HSE gives SrMg7Al8O8N8 (space group P1) (no spin) a density of 3.23 g/cm³. vdW-DF3-opt2 predicts that orthorhombic Al(SH)S (space group Cmc2$_{1}$) has a density of 2.23 g/cm³ and an energy above competing phases of 15 meV/atom. r²SCAN predicts that monoclinic Pt$_{5}$Te$_{4}$ (space group P2$_{1}$/c) has a shear modulus of 41 GPa and a Young's modulus of 110 GPa. r²SCAN gives a neutral Ga vacancy defect in orthorhombic Ba$_{3}$PtGa$_{2}$ (space group Pnma) (Ga-rich) a defect formation energy of 0.65 eV.